Simulation summary

Q: What does r2SCAN-D4/SMD//B3LYP-D4 give for the cleavage of the Si–O bond by aqueous OH⁻ in the SiF₃-OSi(OH)₃ cluster model of SiO₂ (1 additional explicit water molecule(s), etchant 1 mol/L, associative pathway) (remark: this method missed its lab check; with so few waters the separated reactants lie too high, so the etchant seems too reactive)?
A: The complexation free energy at 25 °C (reactant complex minus separated reactants) is -46.1 kJ mol⁻¹, the ΔG at 25 °C from the separated reactants to the first transition state (Si–O bond formation with hydrogen transfer) is -38.8 kJ mol⁻¹, the Gibbs free energy at 25 °C of adduct intermediate Int1 referenced to the infinitely separated reactants is -113.3 kJ mol⁻¹, the Gibbs energy of the Si–O bond-forming transition state (TS2) at 25 °C measured from the reactants at infinite separation is -80.0 kJ mol⁻¹, the Gibbs free energy change from the separated reactants to the second intermediate, an adduct, at 25 °C is -79.6 kJ mol⁻¹ and the Gibbs energy of the third activated complex (breaking of the Si-O bond and transfer of H) minus that of the separated reactants at 25 °C is -31.5 kJ mol⁻¹.

Q: What does r2SCAN+rVV10 give for the reaction O-H* + AlBr3 → O-AlBr2* + HBr (first ligand exchange) on monoclinic HfO₂(1̄11) bearing 2.3 terminal OH and 2.3 bridging OH per nm² (hydroxylated) (simulation cell of area 1.31 nm²) (remark: not checked against measurements)?
A: The overall reaction energy at the most favourable site found (isolated reactants → isolated products) is -2.19 eV.

Task: estimate the TASK on r2SCAN geometries result for ZnSe (F-43m) at a substitutional P doping level of 6.9×10²⁰ cm⁻³ (Se-site dopant fraction x = 3.12%) (non-SOC calculation, ordered array of neutral impurities, host at its undoped r2SCAN lattice constants) (remark: not checked against measurements).
Answer: free holes per dopant 1

Q: What does r2SCAN+rVV10 give for the band of the symmetric C-H stretch of CH3 bonded to N (one mode per cell) at the reacting site after the step SiMe3(NMe2) → SiMe3* + NMe2* on bare InAs(110) (1.6 nm² cell) (remark: the product may have lower forms)?
A: The harmonic frequency is 2889 1/cm, the anharmonic wavenumber estimated from a Morse potential is 2757 1/cm and the harmonic frequency with H replaced by D is 2078 1/cm.